Computed values

When GeAs₂Se₄ [R3̄m, rhombohedral] is calculated with HSE06, the calculated electronic band gap is 0.83 eV. We ran HSE06 on LiZnCl3 [C2/m] and found that its calculated electronic band gap is 6.09 eV. When Ga₂TeSe₂ [I4₁md, tetragonal] is calculated with HSE06, the calculated electronic band gap is 2.60 eV. We ran r2SCAN on Sc₅As₃ [Pnma, orthorhombic] and found that its calculated electronic band gap is 0.00 eV. We ran r²SCAN+rVV10 on La₃PbO [Pm3̄m, cubic] and found that its calculated electronic band gap is 0.00 eV. We ran GW (G0W0 from HSE06) on sulvanite Cu₃NbTe₄ (start: HSE06) and found that its calculated electronic band gap is 1.62 eV. We ran r2SCAN on Ru₃₆C [P3̄m1, trigonal] (no spin) and found that its calculated electronic band gap is 0.00 eV. We ran HSE06 on Ga2BiP [P-4m2] and found that its calculated electronic band gap is 0.00 eV. We ran PBE0 on SrCrHf₇O₁₆ [P1, triclinic] and found that its calculated electronic band gap is 5.14 eV. We ran HSE06+D3 on Bi₂MgS₄ [R3̄m, rhombohedral] and found that its calculated electronic band gap is 1.63 eV. When Zr₁₅VSi₁₆ [Cm, monoclinic] is calculated with PBEsol, the calculated electronic band gap is 0.00 eV. We ran DD-r²SCANH with spin-orbit coupling on Cd₅Al₂Te₈ [I4̄m2, tetragonal] and found that its calculated electronic band gap is 2.05 eV.